Relaxed structures from a DFT study of these cases:
- bis(cyclopentadienyl)dihydridomolybdenum adsorbed on a full inhibitor layer of acetic acid (bound by AcOH + OH* → C2H3O2* + H2O; 3.4 per nm²) on amorphous SiO2 with 4.1 OH per nm²
- the reaction O-H* + MoCp2H2 → O-MoH(C5H5)2* + H2 (MoCp2H2 = bis(cyclopentadienyl)dihydridomolybdenum) at a full inhibitor layer of acetic acid (bound by AcOH + OH* → C2H3O2* + H2O; 3.4 per nm²) on amorphous SiO2 with 4.1 OH per nm²
- the reaction [C2H3O2]* + MoCp2H2 → H* + [C2H3O2]MoH(C5H5)2 (MoCp2H2 = bis(cyclopentadienyl)dihydridomolybdenum) at a full inhibitor layer of acetic acid (bound by AcOH + OH* → C2H3O2* + H2O; 3.4 per nm²) on amorphous SiO2 with 4.1 OH per nm²
- bis(cyclopentadienyl)dihydridomolybdenum adsorbed on a full inhibitor layer of acetic acid (bound by AcOH + OH* → C2H3O2* + H2O; 3.4 per nm²), less one molecule per cell, on amorphous SiO2 with 4.1 OH per nm²
- the reaction O-H* + MoCp2H2 → O-MoH(C5H5)2* + H2 (MoCp2H2 = bis(cyclopentadienyl)dihydridomolybdenum) at a full inhibitor layer of acetic acid (bound by AcOH + OH* → C2H3O2* + H2O; 3.4 per nm²), less one molecule per cell, on amorphous SiO2 with 4.1 OH per nm²
- the reaction [C2H3O2]* + MoCp2H2 → H* + [C2H3O2]MoH(C5H5)2 (MoCp2H2 = bis(cyclopentadienyl)dihydridomolybdenum) at a full inhibitor layer of acetic acid (bound by AcOH + OH* → C2H3O2* + H2O; 3.4 per nm²), less one molecule per cell, on amorphous SiO2 with 4.1 OH per nm²

They can include metastable forms and reference structures, such as a clean host or a free molecule. Learned potentials proposed many of the starting structures, and made any amorphous part.

A slab (C20H34MoO65Si29), relaxed in r2SCAN+rVV10 with the first 34 atoms held:
149
Lattice="12.0481 0 0 -0.1842 12.0409 0 0 0 27.5" pbc="T T F"
H 6.495 8.504 6
H 1.397 2.37 6.221
H 5.891 4.253 6.189
H 11.44 11.547 6.235
O 0.269 11.591 6.618
O 0.771 2.226 6.933
O 8.161 3.645 7.092
H 10.633 4.226 7.212
Si 6.606 3.958 7.436
Si 6.571 8.685 7.449
Si 0.771 0.764 7.654
O 7.192 10.182 7.743
H 2.94 4.14 7.884
Si 9.444 3.98 8.027
O 5.941 2.668 8.148
O 7.549 7.546 8.092
O 5.076 8.57 8.086
O 2.237 0.405 8.21
O 6.488 5.182 8.481
O 9.145 0.083 8.704
O 11.695 0.874 8.784
O 9.067 5.368 8.81
O 3.884 10.753 8.875
O 9.703 2.679 8.951
Si 7.654 6.183 8.968
Si 7.948 10.878 9
Si 3.326 0.06 9.347
Si 10.2 1.178 9.301
Si 4.285 9.267 9.312
O 8.806 9.659 9.647
O 2.968 8.441 9.835
O 6.863 11.426 10.101
O 5.329 9.28 10.562
O 2.308 11.819 10.685
Si 3.048 4.299 9.331
O 3.09 5.895 9.466
Si 5.363 2.494 9.64
O 4.468 1.155 9.653
O 4.4 3.727 10.005
O 1.825 3.621 10.151
O 7.334 6.434 10.528
O 6.62 2.555 10.641
Si 2.875 7.023 10.568
O 10.366 1.127 10.907
O 1.406 6.773 11.222
Si 9.148 9.476 11.234
O 11.749 3.314 11.523
O 4.116 7.067 11.618
O 10.605 10.058 11.56
O 9.045 3.207 11.744
Si 1.317 3.329 11.662
O 9.02 7.955 11.749
Si 7.097 11.525 11.715
Si 7.608 2.443 11.901
Si 10.464 2.416 11.894
Si 5.013 8.398 11.942
O 8.014 0.877 12.05
Si 7.712 7.018 11.98
Si 1.969 0.293 12.122
O 8.082 10.32 12.101
O 1.963 1.932 12.208
O 0.265 11.86 12.298
O 6.439 7.891 12.531
O 1.711 4.595 12.639
Si 1.148 6.129 12.685
O 5.841 11.448 12.738
Si 11.321 10.731 12.839
O 8.11 5.864 13.031
O 4.118 9.264 12.979
O 6.868 2.88 13.242
O 11.66 6.099 13.245
O 2.701 11.56 13.205
O 10.731 1.96 13.42
O 0.1 9.505 13.512
O 1.835 7.248 13.665
O 10.241 11.435 13.862
Si 3.377 10.311 13.979
H 4.662 2.949 14.101
O 5.452 5.56 14.369
Si 1.054 8.515 14.36
Si 5.888 11.622 14.381
Si 10.144 0.897 14.469
Si 8.381 5.419 14.567
O 6.299 1.065 14.847
Si 7.364 2.439 14.763
Si 11.336 6.32 14.831
O 8.689 1.379 14.936
O 8.443 3.86 14.872
O 2.275 9.47 14.875
O 7.109 10.587 14.869
O 4.506 10.961 14.941
C 4.185 2.981 15.075
H 3.361 3.691 15.054
O 9.762 6.166 15.086
C 5.95 6.338 15.14
O 1.011 0.496 15.154
H 3.791 1.985 15.299
O -0.029 7.73 15.34
H 9.463 9.652 15.432
O 7.262 6.274 15.49
H 4.184 7.453 15.527
H 5.68 8.417 15.45
O 0.13 5.083 15.567
C 5.237 7.478 15.794
O 10.982 0.876 15.921
H 8.261 8.471 15.911
O 6.443 3.163 16.018
C 0.216 0.479 16.06
C 7.624 10.49 16.106
C 5.133 3.38 16.168
C 8.691 9.44 16.173
H 1.254 3.019 16.393
C 0.266 4.855 16.883
H 5.356 7.444 16.879
O 7.251 11.162 17.04
H 2.283 4.228 17.129
C 1.279 3.791 17.161
O 4.75 3.92 17.194
H 9.12 9.402 17.172
C 0.523 0.008 17.448
H 10.595 2.627 17.39
H 8.836 4.154 17.488
H 8.844 6.48 17.484
H -0.142 11.077 17.59
H 1.412 11.943 17.575
O 11.688 5.464 17.723
H 8.387 1.18 17.774
H 7.171 3.409 17.94
H 6.319 5.638 17.946
H 0.101 0.685 18.192
H 1.129 3.369 18.153
C 10.103 2.493 18.337
C 8.441 6.155 18.43
C 8.922 1.731 18.536
C 7.107 5.735 18.678
H 6.837 3.224 18.824
Mo 8.412 3.91 19.072
C 10.485 3.043 19.583
C 9.164 6.03 19.638
H 11.314 3.718 19.738
H 10.22 6.222 19.744
C 8.579 1.786 19.927
C 6.987 5.387 20.065
H 7.759 1.267 20.395
C 9.546 2.602 20.568
H 6.082 5.081 20.564
C 8.269 5.562 20.649
H 9.566 2.855 21.616
H 8.527 5.373 21.679

A slab (C10H22O65Si29), relaxed in r2SCAN+rVV10 with the first 34 atoms held:
126
Lattice="12.0481 0 0 -0.1842 12.0409 0 0 0 27.5" pbc="T T F"
H 6.495 8.504 6
H 1.397 2.37 6.221
H 5.891 4.253 6.189
H 11.44 11.547 6.235
O 0.269 11.591 6.618
O 0.771 2.226 6.933
O 8.161 3.645 7.092
H 10.633 4.226 7.212
Si 6.606 3.958 7.436
Si 6.571 8.685 7.449
Si 0.771 0.764 7.654
O 7.192 10.182 7.743
H 2.94 4.14 7.884
Si 9.444 3.98 8.027
O 5.941 2.668 8.148
O 7.549 7.546 8.092
O 5.076 8.57 8.086
O 2.237 0.405 8.21
O 6.488 5.182 8.481
O 9.145 0.083 8.704
O 11.695 0.874 8.784
O 9.067 5.368 8.81
O 3.884 10.753 8.875
O 9.703 2.679 8.951
Si 7.654 6.183 8.968
Si 7.948 10.878 9
Si 3.326 0.06 9.347
Si 10.2 1.178 9.301
Si 4.285 9.267 9.312
O 8.806 9.659 9.647
O 2.968 8.441 9.835
O 6.863 11.426 10.101
O 5.329 9.28 10.562
O 2.308 11.819 10.685
Si 3.004 4.297 9.332
O 3.005 5.893 9.47
O 4.473 1.163 9.658
Si 5.354 2.518 9.657
O 4.374 3.747 9.988
O 1.796 3.597 10.158
O 7.302 6.46 10.517
Si 2.852 7.025 10.58
O 6.537 2.642 10.77
O 10.331 1.095 10.906
Si 9.201 9.47 11.214
O 1.415 6.798 11.3
O 10.689 9.987 11.479
O 11.736 3.268 11.569
O 4.139 7.035 11.583
Si 1.305 3.309 11.679
O 9.006 7.958 11.736
Si 7.105 11.475 11.713
O 9.044 3.166 11.767
Si 10.457 2.358 11.927
Si 4.974 8.405 11.922
Si 7.598 2.453 11.972
Si 7.665 7.076 11.958
Si 1.997 0.286 12.135
O 7.903 0.872 12.073
O 8.194 10.368 12.091
O 1.972 1.922 12.221
O 0.301 11.824 12.283
O 6.41 7.958 12.523
O 1.707 4.575 12.649
O 5.878 11.247 12.748
Si 1.174 6.116 12.757
Si 11.436 10.606 12.77
O 3.996 9.234 12.9
O 7.958 5.91 13.025
O 2.751 11.585 13.224
O 11.701 6.13 13.336
O 0.285 9.372 13.303
O 10.738 1.807 13.416
O 7.057 2.841 13.458
O 1.929 7.166 13.757
O 10.36 11.227 13.845
H 5.632 4.808 13.955
Si 3.345 10.275 13.967
H 5.11 6.46 14.236
Si 10.245 0.675 14.439
Si 1.14 8.482 14.352
Si 5.892 11.352 14.39
Si 8.534 5.676 14.515
O 9.209 4.216 14.57
C 5.201 5.477 14.7
O 6.137 0.853 14.816
O 8.71 1.038 14.791
Si 7.346 1.91 14.768
Si 11.259 6.532 14.867
O 9.672 6.791 14.863
O 2.281 9.476 14.902
O 7.156 10.442 14.93
H 4.217 5.129 14.999
O 4.523 10.744 14.956
O 0.973 0.193 15.219
O 0.028 7.857 15.362
H 9.412 3.852 15.463
O 7.39 5.9 15.659
H 9.436 9.541 15.727
O 11.742 5.249 15.795
O 10.972 0.76 15.926
C 6.081 5.588 15.904
C 0.205 0.37 16.132
O 7.184 2.801 16.134
C 7.601 10.5 16.224
H 8.228 8.484 16.416
C 8.658 9.485 16.49
O 9.203 3.205 17.017
O 5.713 5.471 17.039
O 7.158 11.293 17.012
C 11.542 5.265 17.147
C 8.019 2.994 17.178
H 11.792 3.181 17.347
H 9.072 9.627 17.483
C 0.515 0.161 17.577
H 1.209 4.118 17.641
H 1.589 0.085 17.719
O 10.92 6.145 17.679
C 0.13 4.09 17.808
H -0.14 11.267 17.892
H 0.087 0.955 18.187
C 7.322 2.953 18.486
H 6.546 3.721 18.479
H 6.831 1.985 18.596
H 11.958 4.098 18.871
H 8.025 3.127 19.293

A slab (C20H34MoO65Si29), relaxed in r2SCAN+rVV10 with the first 34 atoms held:
149
Lattice="12.0481 0 0 -0.1842 12.0409 0 0 0 27.5" pbc="T T F"
H 6.495 8.504 6
H 1.397 2.37 6.221
H 5.891 4.253 6.189
H 11.44 11.547 6.235
O 0.269 11.591 6.618
O 0.771 2.226 6.933
O 8.161 3.645 7.092
H 10.633 4.226 7.212
Si 6.606 3.958 7.436
Si 6.571 8.685 7.449
Si 0.771 0.764 7.654
O 7.192 10.182 7.743
H 2.94 4.14 7.884
Si 9.444 3.98 8.027
O 5.941 2.668 8.148
O 7.549 7.546 8.092
O 5.076 8.57 8.086
O 2.237 0.405 8.21
O 6.488 5.182 8.481
O 9.145 0.083 8.704
O 11.695 0.874 8.784
O 9.067 5.368 8.81
O 3.884 10.753 8.875
O 9.703 2.679 8.951
Si 7.654 6.183 8.968
Si 7.948 10.878 9
Si 3.326 0.06 9.347
Si 10.2 1.178 9.301
Si 4.285 9.267 9.312
O 8.806 9.659 9.647
O 2.968 8.441 9.835
O 6.863 11.426 10.101
O 5.329 9.28 10.562
O 2.308 11.819 10.685
Si 3.005 4.301 9.331
O 3.002 5.896 9.47
O 4.473 1.164 9.659
Si 5.356 2.519 9.662
O 4.374 3.748 9.987
O 1.794 3.606 10.156
O 7.3 6.467 10.511
Si 2.85 7.026 10.583
O 6.525 2.635 10.795
O 10.334 1.101 10.905
Si 9.193 9.469 11.215
O 1.414 6.796 11.308
O 10.673 10.014 11.47
O 11.732 3.281 11.567
O 4.136 7.034 11.584
Si 1.303 3.319 11.676
O 9.01 7.958 11.736
Si 7.105 11.475 11.712
O 9.037 3.167 11.772
Si 10.455 2.366 11.922
Si 4.983 8.394 11.923
Si 7.597 2.447 11.991
Si 7.674 7.061 11.959
Si 2.003 0.3 12.13
O 7.914 0.866 12.076
O 8.183 10.361 12.096
O 1.971 1.933 12.215
O 0.313 11.823 12.274
O 6.416 7.941 12.526
O 1.71 4.576 12.654
Si 1.18 6.117 12.769
Si 11.449 10.604 12.753
O 5.877 11.263 12.754
O 4.008 9.232 12.905
O 7.998 5.877 12.99
O 0.29 9.347 13.239
O 2.783 11.61 13.204
O 10.744 1.804 13.404
O 11.718 6.11 13.375
O 7.087 2.801 13.5
O 1.933 7.181 13.76
Si 3.345 10.29 13.947
O 10.419 11.215 13.879
Si 1.132 8.5 14.33
Si 10.307 0.672 14.446
Si 5.9 11.321 14.393
Si 8.529 5.648 14.507
O 9.286 4.211 14.583
H 4.446 3.184 14.692
O 8.764 0.977 14.825
Si 7.402 1.866 14.793
O 6.206 0.797 14.888
Si 11.248 6.555 14.884
O 9.661 6.793 14.856
O 2.241 9.535 14.868
O 7.155 10.362 14.89
H 2.706 3.164 15.02
O 4.517 10.742 14.956
O 1.052 0.466 15.073
O 0.012 7.9 15.342
C 3.692 2.94 15.438
H 4.478 7.688 15.385
H 9.468 3.937 15.505
H 7.419 5.792 15.457
H 9.398 9.444 15.649
H 3.707 1.873 15.663
O 11.065 0.857 15.916
O 11.737 5.329 15.894
C 0.361 0.696 16.035
H 2.493 6.064 16.122
O 7.364 2.735 16.179
C 7.511 10.286 16.199
C 4.029 7.653 16.364
H 8.273 8.332 16.4
C 8.65 9.358 16.435
O 4.706 4.727 16.6
C 3.859 3.749 16.707
C 2.94 6.823 16.743
H 6.097 6.66 16.913
O 6.921 10.907 17.053
C 8.258 2.68 17.192
O 9.255 3.368 17.176
C 11.493 5.438 17.235
C 0.877 0.832 17.428
H 9.082 9.535 17.416
H 1.567 1.683 17.471
C 4.398 8.452 17.497
H 5.118 9.255 17.508
H 11.682 3.392 17.662
O 3.198 3.48 17.712
O 10.836 6.348 17.677
H 1.281 11.983 17.657
H 1.142 4.275 17.835
H 8.414 0.774 18.024
C 0.064 4.331 18.01
Mo 4.885 6.322 18
C 2.639 7.047 18.092
H 0.079 0.957 18.155
H 7.802 5.476 18.157
H 6.86 1.511 18.331
C 7.925 1.719 18.279
H 5.96 3.57 18.611
C 3.54 8.056 18.566
H 1.883 6.539 18.67
C 6.926 5.564 18.781
C 5.993 4.541 19.074
H 11.899 4.458 19.068
H 8.323 2.073 19.227
C 6.515 6.747 19.478
H 7.053 7.68 19.509
H 3.534 8.484 19.555
C 4.992 5.041 19.929
C 5.318 6.413 20.191
H 4.137 4.491 20.284
H 4.781 7.065 20.859

A slab (C8H20O63Si29), relaxed in r2SCAN+rVV10 with the first 34 atoms held:
120
Lattice="12.0481 0 0 -0.1842 12.0409 0 0 0 27.5" pbc="T T F"
H 6.495 8.504 6
H 1.397 2.37 6.221
H 5.891 4.253 6.189
H 11.44 11.547 6.235
O 0.269 11.591 6.618
O 0.771 2.226 6.933
O 8.161 3.645 7.092
H 10.633 4.226 7.212
Si 6.606 3.958 7.436
Si 6.571 8.685 7.449
Si 0.771 0.764 7.654
O 7.192 10.182 7.743
H 2.94 4.14 7.884
Si 9.444 3.98 8.027
O 5.941 2.668 8.148
O 7.549 7.546 8.092
O 5.076 8.57 8.086
O 2.237 0.405 8.21
O 6.488 5.182 8.481
O 9.145 0.083 8.704
O 11.695 0.874 8.784
O 9.067 5.368 8.81
O 3.884 10.753 8.875
O 9.703 2.679 8.951
Si 7.654 6.183 8.968
Si 7.948 10.878 9
Si 3.326 0.06 9.347
Si 10.2 1.178 9.301
Si 4.285 9.267 9.312
O 8.806 9.659 9.647
O 2.968 8.441 9.835
O 6.863 11.426 10.101
O 5.329 9.28 10.562
O 2.308 11.819 10.685
Si 3.001 4.299 9.331
O 2.998 5.893 9.47
O 4.472 1.164 9.66
Si 5.352 2.52 9.656
O 4.371 3.748 9.986
O 1.795 3.596 10.155
O 7.307 6.461 10.517
Si 2.851 7.026 10.581
O 6.535 2.647 10.768
O 10.327 1.094 10.907
Si 9.2 9.472 11.214
O 1.412 6.804 11.3
O 10.69 9.989 11.475
O 11.733 3.269 11.561
O 4.138 7.033 11.581
Si 1.302 3.311 11.676
O 9.007 7.963 11.739
Si 7.107 11.48 11.711
O 9.042 3.171 11.763
Si 10.453 2.362 11.922
Si 4.979 8.396 11.924
Si 7.593 2.465 11.971
Si 7.672 7.068 11.962
Si 1.998 0.29 12.133
O 7.894 0.881 12.077
O 8.2 10.379 12.092
O 1.969 1.924 12.22
O 0.303 11.826 12.285
O 6.414 7.949 12.524
O 1.695 4.577 12.646
O 5.881 11.248 12.749
Si 1.17 6.119 12.755
Si 11.436 10.607 12.764
O 4 9.236 12.896
O 7.995 5.904 13.018
O 2.751 11.587 13.225
O 11.696 6.139 13.337
O 0.28 9.375 13.307
O 10.738 1.812 13.412
O 7.058 2.858 13.458
O 1.924 7.169 13.757
O 10.362 11.23 13.842
Si 3.347 10.274 13.961
Si 10.241 0.679 14.429
Si 1.14 8.484 14.351
Si 5.887 11.363 14.386
Si 8.529 5.659 14.527
O 9.244 4.206 14.581
O 6.133 0.863 14.813
O 8.706 1.039 14.785
Si 7.344 1.919 14.755
Si 11.261 6.534 14.869
O 9.674 6.781 14.898
O 2.28 9.48 14.9
O 7.159 10.468 14.942
O 4.523 10.747 14.954
O 0.977 0.237 15.223
O 0.03 7.861 15.368
H 9.437 3.853 15.475
H 7.425 5.818 15.485
H 9.495 9.676 15.699
O 11.77 5.253 15.791
O 10.961 0.758 15.922
C 0.197 0.382 16.13
O 7.216 2.785 16.144
C 7.622 10.543 16.221
H 8.347 8.557 16.38
C 8.728 9.576 16.467
O 7.163 11.315 17.026
O 9.225 3.163 17.061
C 11.574 5.221 17.137
C 8.062 2.848 17.193
H 11.774 3.135 17.326
H 1.241 4.017 17.505
H 9.145 9.726 17.459
C 0.497 0.144 17.573
H 1.572 0.111 17.728
O 10.935 6.066 17.709
C 0.179 4.029 17.755
H -0.115 11.217 17.849
H 0.025 0.896 18.202
H 7.164 1.44 18.455
C 7.411 2.505 18.484
H 6.472 3.051 18.582
H 0.034 4.04 18.831
H 8.076 2.719 19.315

A molecule (C12H14MoO2), relaxed in r2SCAN+rVV10:
29
C12H14MoO2
C 0.913 0.157 -3.677
C 0.53 -0.352 -2.302
O 0.418 0.617 -1.43
O 0.349 -1.54 -2.08
H 1.803 0.783 -3.614
H 0.112 0.788 -4.068
H 1.083 -0.677 -4.352
Mo -0.113 0.244 0.577
C -1.932 -0.703 1.469
C -2.037 0.714 1.639
C -2.185 1.277 0.33
C -2.174 0.22 -0.604
C -2.001 -1.006 0.068
H -1.875 -1.429 2.262
H -2.079 1.256 2.569
H -2.288 2.324 0.101
H -2.178 0.342 -1.676
H -1.923 -1.975 -0.395
C 1.169 0.374 2.415
C 0.862 -1 2.158
C 1.496 -1.394 0.932
C 2.205 -0.271 0.463
C 2.008 0.816 1.342
H 0.898 0.949 3.284
H 0.303 -1.651 2.808
H 1.437 -2.352 0.444
H 2.72 -0.217 -0.482
H 2.419 1.805 1.226
H 0.061 1.903 0.593

A slab (C18H32MoO64Si29), relaxed in r2SCAN+rVV10 with the first 34 atoms held:
144
Lattice="12.0481 0 0 -0.1842 12.0409 0 0 0 27.5" pbc="T T F"
H 6.495 8.504 6
H 1.397 2.37 6.221
H 5.891 4.253 6.189
H 11.44 11.547 6.235
O 0.269 11.591 6.618
O 0.771 2.226 6.933
O 8.161 3.645 7.092
H 10.633 4.226 7.212
Si 6.606 3.958 7.436
Si 6.571 8.685 7.449
Si 0.771 0.764 7.654
O 7.192 10.182 7.743
H 2.94 4.14 7.884
Si 9.444 3.98 8.027
O 5.941 2.668 8.148
O 7.549 7.546 8.092
O 5.076 8.57 8.086
O 2.237 0.405 8.21
O 6.488 5.182 8.481
O 9.145 0.083 8.704
O 11.695 0.874 8.784
O 9.067 5.368 8.81
O 3.884 10.753 8.875
O 9.703 2.679 8.951
Si 7.654 6.183 8.968
Si 7.948 10.878 9
Si 3.326 0.06 9.347
Si 10.2 1.178 9.301
Si 4.285 9.267 9.312
O 8.806 9.659 9.647
O 2.968 8.441 9.835
O 6.863 11.426 10.101
O 5.329 9.28 10.562
O 2.308 11.819 10.685
Si 2.995 4.299 9.327
O 2.989 5.893 9.479
O 4.471 1.165 9.663
Si 5.349 2.526 9.655
O 4.365 3.751 9.985
O 1.786 3.572 10.124
O 7.311 6.463 10.521
Si 2.839 7.027 10.589
O 6.535 2.672 10.76
O 10.333 1.1 10.905
Si 9.206 9.484 11.216
O 1.41 6.796 11.319
O 10.693 10.005 11.488
O 11.738 3.28 11.56
O 4.134 7.04 11.587
Si 1.308 3.314 11.655
O 9.006 7.974 11.742
Si 7.109 11.487 11.712
O 9.046 3.18 11.76
Si 10.459 2.367 11.923
Si 4.971 8.407 11.921
O 7.883 0.895 12.05
Si 7.596 2.478 11.961
Si 7.669 7.086 11.961
Si 2 0.297 12.128
O 8.208 10.392 12.094
O 1.972 1.927 12.205
O 0.314 11.83 12.332
O 6.407 7.962 12.525
O 1.755 4.572 12.6
Si 1.22 6.101 12.79
Si 11.428 10.613 12.792
O 5.895 11.243 12.76
O 3.994 9.254 12.889
O 7.972 5.931 13.038
O 0.264 9.372 13.329
O 2.735 11.615 13.254
O 10.747 1.816 13.403
O 7.048 2.872 13.445
O 11.751 6.076 13.391
O 1.967 7.218 13.724
O 10.392 11.25 13.882
H 5.593 4.863 13.98
Si 3.349 10.288 13.96
H 5.128 6.515 14.335
Si 1.153 8.487 14.353
Si 5.898 11.375 14.399
Si 10.26 0.705 14.468
Si 8.553 5.703 14.526
O 9.213 4.232 14.579
O 8.687 1.034 14.705
Si 7.342 1.917 14.737
O 6.109 0.885 14.796
C 5.199 5.513 14.764
Si 11.286 6.515 14.898
O 9.701 6.807 14.876
O 2.276 9.509 14.904
O 4.522 10.76 14.949
O 7.137 10.48 15.002
H 4.214 5.173 15.076
H 9.483 3.881 15.448
O 0.074 7.828 15.381
O 1.578 4.926 15.451
O 7.411 5.931 15.672
H 9.482 9.603 15.843
O 11.039 0.822 15.876
C 6.124 5.544 15.936
O 11.5 5.317 16.025
O 7.238 2.786 16.127
C 0.647 4.695 16.185
C 7.68 10.63 16.254
H 8.184 8.574 16.421
H 10.643 1.448 16.497
H 5.065 8.439 16.533
H 3.023 6.999 16.647
C 8.656 9.547 16.555
H 0.741 2.711 16.878
O 9.3 2.921 16.988
O 7.395 11.555 16.968
O 5.813 5.307 17.07
C 8.098 2.816 17.163
C 0.665 3.713 17.306
C 5.218 8.811 17.534
H 4.073 10.746 17.526
H 9.023 9.654 17.571
C 2.711 7.041 17.679
H 1.255 8.76 17.726
H 11.82 3.781 17.921
H 1.561 3.887 17.901
C 4.676 10.03 18.058
C 1.779 7.974 18.243
H 6.926 1.766 18.543
C 7.423 2.738 18.479
H 6.652 3.509 18.522
H 6.563 7.264 18.461
H 3.824 5.318 18.589
C 6.017 8.188 18.551
C 3.128 6.132 18.707
Mo 3.831 8.245 19.187
H 8.141 2.853 19.284
C 5.158 10.157 19.389
C 1.622 7.625 19.613
C 5.973 9.041 19.688
C 2.44 6.504 19.894
H 4.922 10.961 20.067
H 3.118 9.338 20.25
H 1.001 8.142 20.325
H 6.457 8.853 20.632
H 4.317 7.693 20.701
H 2.547 6.033 20.857

A slab (C18H32MoO64Si29), relaxed in r2SCAN+rVV10 with the first 34 atoms held:
144
Lattice="12.0481 0 0 -0.1842 12.0409 0 0 0 27.5" pbc="T T F"
H 6.495 8.504 6
H 1.397 2.37 6.221
H 5.891 4.253 6.189
H 11.44 11.547 6.235
O 0.269 11.591 6.618
O 0.771 2.226 6.933
O 8.161 3.645 7.092
H 10.633 4.226 7.212
Si 6.606 3.958 7.436
Si 6.571 8.685 7.449
Si 0.771 0.764 7.654
O 7.192 10.182 7.743
H 2.94 4.14 7.884
Si 9.444 3.98 8.027
O 5.941 2.668 8.148
O 7.549 7.546 8.092
O 5.076 8.57 8.086
O 2.237 0.405 8.21
O 6.488 5.182 8.481
O 9.145 0.083 8.704
O 11.695 0.874 8.784
O 9.067 5.368 8.81
O 3.884 10.753 8.875
O 9.703 2.679 8.951
Si 7.654 6.183 8.968
Si 7.948 10.878 9
Si 3.326 0.06 9.347
Si 10.2 1.178 9.301
Si 4.285 9.267 9.312
O 8.806 9.659 9.647
O 2.968 8.441 9.835
O 6.863 11.426 10.101
O 5.329 9.28 10.562
O 2.308 11.819 10.685
Si 2.999 4.298 9.327
O 3.005 5.893 9.463
O 4.471 1.164 9.662
Si 5.351 2.522 9.656
O 4.366 3.746 9.988
O 1.786 3.584 10.134
O 7.318 6.458 10.52
Si 2.845 7.022 10.576
O 6.535 2.662 10.764
O 10.338 1.104 10.907
Si 9.201 9.494 11.219
O 1.406 6.776 11.287
O 10.682 10.028 11.504
O 11.738 3.277 11.579
O 4.132 7.032 11.582
Si 1.31 3.314 11.663
O 9.015 7.98 11.737
Si 7.104 11.497 11.711
O 9.042 3.187 11.763
Si 10.452 2.368 11.929
Si 4.974 8.397 11.92
Si 7.594 2.477 11.969
Si 7.68 7.089 11.953
Si 2.005 0.291 12.134
O 7.9 0.897 12.056
O 8.188 10.387 12.093
O 1.971 1.923 12.208
O 0.322 11.819 12.362
O 6.411 7.948 12.514
O 1.751 4.573 12.614
O 5.871 11.285 12.74
Si 1.217 6.109 12.766
Si 11.406 10.623 12.82
O 3.991 9.252 12.873
O 8.007 5.937 13.028
O 2.748 11.613 13.253
O 10.711 1.829 13.42
O 7.041 2.878 13.449
O 11.754 6.073 13.383
O 0.196 9.364 13.391
O 1.955 7.243 13.682
O 10.368 11.276 13.897
H 5.315 5.173 13.964
Si 3.357 10.276 13.953
Si 1.144 8.485 14.365
Si 5.895 11.385 14.382
Si 10.218 0.722 14.489
Si 8.54 5.717 14.532
O 9.151 4.222 14.648
O 6.096 0.889 14.817
O 8.651 1.052 14.754
Si 7.311 1.946 14.762
H 4.065 6.148 14.799
C 5.012 5.628 14.911
Si 11.314 6.481 14.904
O 9.729 6.768 14.918
O 2.269 9.514 14.893
O 7.187 10.505 14.899
O 4.533 10.748 14.938
H 9.723 4.036 15.403
C 6.073 6.563 15.38
O 0.116 7.773 15.417
O 1.657 5.049 15.517
H 4.906 4.81 15.627
O 7.299 5.937 15.564
O 5.944 7.724 15.634
H 9.431 9.718 15.811
O 10.979 0.861 15.908
O 11.519 5.212 15.966
O 7.135 2.838 16.136
C 0.708 4.659 16.151
C 7.479 10.467 16.232
H 8.278 8.542 16.425
H 10.494 1.423 16.531
C 8.628 9.571 16.533
H 0.474 2.624 16.616
H 3.694 12.028 16.692
H 4.254 9.594 17.012
O 6.839 11.104 17.032
H 0.992 11.828 16.969
O 9.156 2.792 17.127
C 0.719 3.552 17.143
C 7.974 3.068 17.158
H 8.977 9.738 17.548
C 3.3 0.275 17.553
H 1.717 3.434 17.558
H 1.841 8.499 17.612
C 1.878 0.154 17.7
H -0.025 3.7 17.922
H 7.038 4.757 17.99
C 3.888 9.358 17.997
C 7.29 3.74 18.299
C 2.613 8.785 18.309
H 6.354 3.232 18.53
C 3.833 0.863 18.747
H 4.868 1.092 18.941
C 1.546 0.68 18.978
H 7.944 3.772 19.165
C 4.619 9.53 19.215
Mo 2.763 10.864 19.214
H 5.616 9.93 19.305
H 0.557 0.715 19.406
C 2.733 1.113 19.617
C 2.575 8.6 19.721
H 1.277 10.562 19.946
H 1.746 8.202 20.283
C 3.799 9.051 20.27
H 2.795 1.531 20.608
H 3.042 11.203 20.838
H 4.053 9.057 21.317
